Computed values

Task: estimate the r²SCAN + spin-orbit coupling result for LaAgOTe [P4/nmm].
Answer: σaa/τ at zero doping and T = 900 K 0.00020 ×10¹⁸ per Ω m s and intrinsic c-axis conductivity per unit relaxation time (σc/τ) at T = 900 K 0.00011 ×10¹⁸ per Ω m s